DFT results

Compound & Space group & Case & Functional & Remark & Result \\
\hline
nitrogen incorporated in place of oxygen in an amorphous In-Zn-O network (In-to-Zn ratio of 1 to 2) & - & site: O, original bond lengths: O–Zn 1.95 and 2.03 Å, O–In 2.12 and 2.51 Å & HSE06 (relaxed in HSE06) & a learned potential made the glass; not checked against measurements, and a related check on crystals missed; one site in one model & ΔE$_{rxn}$ of O vacancy filling (½N$_{2}$ reference, charge 0 → -1, E$_{F}$ = E$_{C}$, negative when favored) 1.21 eV; ΔE$_{rxn}$ of O vacancy filling (½N$_{2}$ reference, charge +2 → -1, E$_{F}$ = E$_{C}$, negative when favored) 1.50 eV \\
non-crystalline Si$_{3}$N$_{4}$ with 4.3 surface NH$_{2}$ and 4.3 surface NH per square nanometer & - & reaction NH2* + butanal → N=C4H8* + H2O, supercell area 1.16 nm², p$_{gas}$ = 10 Pa & transition-state theory on HSE06-D3(BJ)//r2SCAN+rVV10 & r2SCAN+rVV10 missed its lab check on sticking probabilities; its edge-sharing tetrahedra may be unusually reactive; one patch of a glass that a learned potential made; the slab has a lower form; with estimated vibrations & common logarithm of the net per-site reaction rate in s⁻¹ at 150 °C, competition from other reactions ignored -11.1; common logarithm of the net per-site reaction rate in s⁻¹ at 250 °C, competition from other reactions ignored -9.3; common logarithm of the net per-site reaction rate in s⁻¹ at 350 °C, competition from other reactions ignored -8.1; common logarithm of the net per-site reaction rate in s⁻¹ at 450 °C, competition from other reactions ignored -7.1 \\
Ru(0001) surface with a 1/4 ML p(2×2) oxygen adlayer in hcp hollow sites & - & F atom (in C4F5; bonded to C; F-C 1.39 Å; one of 3 alike) of reacted hexafluorobutadiene (split into F (on Ru) and C4F5 (on O and Ru)), at a coverage of 0.99/nm² & r2SCAN+rVV10 & other products may be lower & height above the topmost non-hydrogen atom of the adsorbate-free surface 1.4 Å \\
beta-Ga2O3 & C2/m & Tc on Ga's site, in its lowest form at each charge & HSE06 & the supercell may bias an open shell's anisotropy; not checked against measurements & ΔE$_{form}$ at ε$_{vol}$ = -1.5% (hydrostatic), q = +1, E$_{F}$ at VBM 62 meV; ΔE$_{form}$ at ε$_{vol}$ = +1.5% (hydrostatic), q = +1, E$_{F}$ at VBM -59 meV; formation enthalpy change of the defect in charge state +1 with -2% equibiaxial strain in the (001) plane, Fermi energy at the valence-band edge 107 meV; formation enthalpy change of the defect in charge state +1 with +2% equibiaxial strain in the (001) plane, Fermi energy at the valence-band edge -15 meV; ΔE^f (q = +1, E$_{F}$ = E$_{v}$, σ ∥ [100], ε = -1%) 5 meV; ΔE^f (q = +1, E$_{F}$ = E$_{v}$, σ ∥ [100], ε = +1%) -2 meV \\
the aqueous cleavage of the Ge-O bond of Ge(OH)3-OSi(OH)3 (a cluster model of SiGe's oxide) by F⁻ & - & 3 further explicit waters, etchant at 1 mol/L, associative path & PBE0-D3(BJ)/SMD//B3LYP-D4 & this method missed its lab check & activation free energy at 25 °C (largest rise from the reactants or any earlier minimum) 57.4 kJ mol⁻¹; common logarithm of the transition-state theory (TST) rate per bond per second in 1 molar etchant at 25 °C 2.7 \\
5-layer stack of BN in Ab Bc Ca Ab Bc stacking & - & site order: bottom to top, uppercase = anion & HSE06 on r2SCAN+rVV10 geometries & not checked against measurements & calculated E$_{gap}$ 5.29 eV \\
polar Pca2₁ HfO$_{2}$ with cation-site Y and anion-site F fractions of 6.25% and 3.12% respectively & - & σ = 0, one Hf$_{30}$Y$_{2}$O$_{62}$F$_{2}$ SQS supercell, coherent polarization reversal with polar/spacer layer exchange & r2SCAN+rVV10 & this method missed its lab check; another path to the same state is lower; real films switch at far lower fields & intrinsic switching field from the maximum slope of the energy path, forward 17.4 MV/cm; intrinsic switching field from the maximum slope of the energy path, backward 12.7 MV/cm \\
TiN(001)/m-HfO$_{2}$(010)/TiN(001) stack with 3.7 extra O atoms per nm² & - & Hf atom (bonded to 5 O at 1.97 to 2.29 Å and 1 F at 2.10 Å; bonded to the added F; 3.0 Å into the monoclinic HfO2(010) from the electrode's outer plane) at interstitial F (2.6 Å into the monoclinic HfO2(010) from the electrode's outer plane) in a stack & r2SCAN ΔSCF & atoms' shifts narrowly missed their lab check; one small model of the interface; includes a wider rearrangement of the stack; the shift's zero is unsure by a few tenths of an eV; the frozen core made Hf's shifts 21% too large in test molecules & Hf 4f core-level binding-energy shift ΔE$_{B}$ from the mean peak position 3 to 5.5 Å from the metal in monoclinic HfO$_{2}$(010) with the defect absent -0.02 eV \\
O$_{2}$/In$_{0.5}$Ga$_{0.5}$As(110), clean surface & - & adsorbed without dissociation, 0.69/nm² & r2SCAN+rVV10 & this method missed its lab check; the alloy is an ordered stand-in; a bond of the surface opens & E$_{ad}$ (negative values indicate attraction to the surface) -1.07 eV \\
formation of the loosely bound complex AlH$_{2}$(NH$_{3}$)⁻ and a free H atom by DEA to AlH$_{3}$(NH$_{3}$) in the gas phase & - & - & r2SCAN-D4//ωB97X-D3(BJ) & not checked against measurements & thermochemical threshold at 0 K 3.40 eV \\
bare W(110) as against amorphous InGaZnO$_{4}$ with 6.9 × 10¹⁴ OH/cm² & - & initial uptake of tetrakis(dimethylamido)hafnium after the inhibitor (dimethylamino)trimethylsilane (100 Pa; a layer with a one-molecule gap in each cell wherever it stays), 10 Pa precursor partial pressure & transition-state theory on optB88-vdW//r2SCAN+rVV10 (no better than guessing on published processes) & r2SCAN+rVV10 missed its lab check on sticking probabilities; first steps on ideal surfaces, not a film's selectivity; one patch of a glass that a learned potential made; the slab has a lower form; this approach missed its lab check on selectivity; uptake on InGaZnO4 may be too low; uptake on W(110) may be too high & log10 of the uptake selectivity for W(110) over InGaZnO$_{4}$ (ratio of rates) at 150 °C 12.8; log10 of the uptake selectivity for W(110) over InGaZnO$_{4}$ (ratio of rates) at 250 °C 12.3; log10 of the uptake selectivity for W(110) over InGaZnO$_{4}$ (ratio of rates) at 350 °C 12.0 \\
the gas-phase dissociation SbCl2(OMe) → SbCl(OMe) + Cl & - & - & r2SCAN-D4//ωB97X-D3(BJ) & not checked against measurements & energy required to break the bond at T = 0 K 3.58 eV \\
N$_{2}$ molecule at an interstitial site in amorphous InGaZnO with an In:Ga:Zn ratio of 2:1:1 & - & cavity-adjacent position occupied in the 0 charge state by molecular N$_{2}$, both N atoms uncoordinated by metal, ε$_{F}$ at the CBM, chemical potential taken from N$_{2}$ gas & r2SCAN & a learned potential made the glass; not checked against measurements; without dispersion; one site in one model & energy required to form the defect in charge state 0 -0.10 eV \\
hydroxylated (101) surface of α-cristobalite SiO$_{2}$, 4.9 OH nm⁻², all single silanols & - & reaction O-SiMe3* + ZrCp(NMe2)3 → O-Zr(C5H5)(NMe2)2* + SiMe3(NMe2) (inhibitor's displacement; following O-H* + SiMe3(NMe2) → O-SiMe3* + HNMe2; the grafted Si is bonded to one O of the surface), 1.63 nm² supercell & rev-vdW-DF2//r2SCAN+rVV10 & not checked against measurements & energy of adsorption before reaction, with negative values for bound states -1.04 eV; energy change on going from the separated reactants to the separated products -0.63 eV; overall reaction energy at the best site found, separated reactants to separated products -0.75 eV; reaction energy ΔE, separated reactants → adsorbed products (before desorption) 0.45 eV \\
amorphous InGaZnO4 of low density (5.53 g/cm³) & - & Ga atom (bonded to 4 O; to 5 O without the defect; 2.21 Å from the defect) at an O vacancy (charge +2; the missing O was bonded to 1 In, 2 Ga and 1 Zn; nearest metals Ga at 2.1 Å, Ga at 2.2 Å, In at 2.5 Å, Zn at 2.8 Å and Ga at 3.7 Å) & r2SCAN & such values missed their lab check; a learned potential made the glass; the sign means little, as η is near 1 & ⁷¹Ga quadrupole coupling constant (C_Q) 14.4 MHz; quadrupolar asymmetry 0.92 \\
antipolar orthorhombic (Pbca) HfO2 with La on 6.25% of the cation sites, Ce on 3.12% of the cation sites and compensating vacancies on 1.56% of the O sites & - & stress-free, one quasi-random Hf29La2CeO63 cell & HSE06 on r2SCAN+rVV10 geometries & not checked against measurements & calculated E$_{gap}$ (counting any defect levels) 4.02 eV \\
gaseous InF(NH2)2 & - & name: diamidofluoroindium & ωB97M-V//ωB97X-D3(BJ) & - & positive-ion energy change on relaxing from the neutral's geometry -0.89 eV \\
MoOF$_{2}$* dissociation to MoF$_{2}$* + O* at the (110) surface of molybdenum & - & - & harmonic transition-state theory on optB88-vdW//rev-vdW-DF2 & the same calculation in rev-vdW-DF2 missed its lab check on barriers; the saddle has no imaginary mode on a rigid slab; the barrier may be too low, as DFT didn't follow the whole path & log₁₀ of the forward rate constant k$_{f}$ (s⁻¹) at 200 °C 10.1; log₁₀ of the forward rate constant k$_{f}$ (s⁻¹) at 300 °C 10.5; log₁₀ of the forward rate constant k$_{f}$ (s⁻¹) at 400 °C 10.8; log10 of the backward rate constant in site⁻¹ s⁻¹ at 300 °C and unit coverages 4.7 \\
bare (110) face of RuAl & - & N atom (bonded to H and 2 C, and to Ru of the surface) of intact adsorbed HNEtMe, at a coverage of 1.00/nm² & PBEsol ΔSCF on r2SCAN+rVV10 geometries & its lab check passed, but had no case like this & N 1s BE (vs. E$_{F}$, one-point calibration to experiment) 400.12 eV \\
the gas-phase reaction Mg(NEtMe)2 + NH3 → Mg(NH2)(NEtMe) + HNEtMe & - & - & ωB97M-V//PBE0-D3(BJ) & not checked against measurements & enthalpy of reaction at 298 K -4.0 kJ mol⁻¹; ΔG$_{rxn}$ at 298 K and 1 bar -17 kJ mol⁻¹; ΔG$_{rxn}$ at 500 K and 1 bar -27 kJ mol⁻¹; ΔG$_{rxn}$ at 700 K and 1 bar -38 kJ mol⁻¹ \\
clean (010) face of orthorhombic NiSi (Pnma, shortest axis b) & - & B atom (bonded to 3 Cl, and to Si of the surface) of intact adsorbed BCl3, at a coverage of 0.89/nm² & r2SCAN+rVV10 & the thin slab distorts; the surface is metastable, as it has a lower form; at best metastable, as a reacted form is lower & smallest bond length d(B–Cl) 1.79 Å; distance from B to its farthest bonded Cl neighbor 2.05 Å; B–Si bond length to the surface 2.08 Å; height above the topmost non-hydrogen atom of the adsorbate-free surface 2.0 Å \\
elemental silicon (Si) & Fd$\bar{3}$m & cleavage fracture on a (111) plane decorated with As_Si substitutional defects, 1.95 As atoms/nm² (1 per 4 primitive surface cells), charge-neutral supercell, cleaved between atomic layers 2.36 Å apart & PBEsol on rescaled r2SCAN geometries & not checked against measurements; may depend on the slab's thickness; less certain, as the guest may lift the face's reconstruction & segregation energy per As atom from the bulk to the relaxed fracture surface (negative for an embrittler) -0.93 eV; relative change in relaxed cleavage energy compared with the pristine crystal -10.3 %; relaxed W$_{sep}$ (total for the two surfaces) 2.54 J/m^2 \\
one N atom on free-standing pristine monolayer 1H-MoS2 & - & - & r2SCAN+rVV10 & r2SCAN+rVV10 missed the one such barrier measured; bonds of the sheet break open; a trap on the path costs more to leave; the atom probably desorbs more easily than it passes & energy barrier from its landing spot through the sheet to the opposite side 1.35 eV \\
transfer of (CH$_{3}$)$_{3}$CNH from adsorbed Mo((CH$_{3}$)$_{3}$CNH)(NH$_{2}$) to the Mo/N-terminated β-Mo$_{2}$N(001) surface to leave adsorbed Mo(NH$_{2}$) & - & - & rev-vdW-DF2 & - & length of the breaking Mo-N bond in the transition state 3.26 Å; ν$_{imag}$ of the transition state (magnitude, slab frozen) 47 1/cm; net Bader charge on the adsorbate in the activated complex -0.64 e; zero-point energy correction to the forward activation energy -0.03 eV \\
reaction ZrI2* → ZrI* + I* on Si-terminated ZrSi2(021) (axes c < a < b) & - & - & harmonic transition-state theory on rev-vdW-DF2 & this method missed its lab check on barriers & log₁₀ of the forward rate constant k$_{f}$ (s⁻¹) at 200 °C 6.0; log₁₀ of the forward rate constant k$_{f}$ (s⁻¹) at 300 °C 7.1; log₁₀ of the forward rate constant k$_{f}$ (s⁻¹) at 400 °C 7.9; log10 of the backward rate constant in site⁻¹ s⁻¹ at 300 °C and unit coverages 7.9 \\
gaseous HfHCl2 & - & name: dichlorohydridohafnium & ωB97X-D3(BJ) & - & ZPE correction 0.183 eV \\
borosilicate glass with four B for every 15 Si, containing one interstitial In atom & - & defect charge +3, E$_{F}$ at mid-gap, mean over cells (lowest-energy site in each) & r2SCAN+rVV10 on r2SCAN geometries & not checked against measurements; the glass is a bond-switching model & incorporation energy with respect to bulk In 7.12 eV; solution energy relative to a free In atom 4.47 eV \\
MoOCl$_{4}$ on NH-covered TiN(111) (θ = 1 ML NH, next-layer N sites) & - & adsorbed without dissociation, 1.08/nm² & r2SCAN+rVV10 & an idealized termination & total Bader charge summed over the adsorbate atoms, net of nuclear charge -0.85 e; work function shift upon adsorption 3.01 eV; magnitude of the net Hirshfeld spin moment on the adsorbate 0.98 μ_B \\
Ge(110) with H termination away from the reaction site & - & reaction SnH4(g) → SnH3* + H* (dissociative adsorption) at two bonded surface atoms (bare Ge and bare Ge), 1.36 nm² supercell & transition-state theory on r2SCAN+rVV10 & this method missed its lab check on barriers & log10 of the gas-surface reaction rate in s⁻¹ per free site at a reactant gas pressure of 1 Torr and 300 °C 3.1; log10 of the gas-surface reaction rate in s⁻¹ per free site at a reactant gas pressure of 1 Torr and 400 °C 3.0; log10 of the gas-surface reaction rate in s⁻¹ per free site at a reactant gas pressure of 1 Torr and 500 °C 3.0; log10(k/s⁻¹) from the adsorbed state at 300 °C 9.3; log10(k/s⁻¹) from the adsorbed state at 400 °C 9.8; log10(k/s⁻¹) from the adsorbed state at 500 °C 10.1 \\
wurtzite Al$_{0.75}$Sc$_{0.25}$N with oxygen substituted on 6.25% of anion sites and a compensating cation-vacancy concentration of 2.08% of cation sites & - & zero stress, single Al$_{35}$Sc$_{12}$N$_{45}$O$_{3}$ SQS, homogeneous polarization switching via the nonpolar h-BN-like phase & LDA & not checked against measurements & energy barrier for polarization reversal 86.4 meV per formula unit; energy of the polarization-reversed state with respect to the starting state, for a fixed dopant arrangement 9.3 meV per formula unit \\
bilayer of WSSe (Se-W-S from the bottom) on WSSe (S-W-Se from the bottom) midway between AbA BaB and AbA CbC stacking & - & site order: bottom to top, uppercase = anion & optB86b-vdW & not checked against measurements; sensitive to the choice of valence shells & energy relative to AbA BaB stacking 26.42 meV per unit cell; interlayer distance between facing atomic planes 3.379 Å \\
Si-rich a-SiN:H with 13 at.% H (Si$_{52}$N$_{56}$H$_{16}$ model) & - & reaction Si-N + H2 → Si-H + H-N of one molecule with one Si-N bond, at a typical 1.71 Å bond making Si–N–Si angles of 105° and 117°, target Si bonded to 4 N, leaving N to 3 Si & PBE0-D3(BJ) on r2SCAN+rVV10 geometries & not checked against measurements; the glass is a bond-switching model & energy of the molecular precursor state relative to the gas-phase molecule plus the empty glass -0.12 eV \\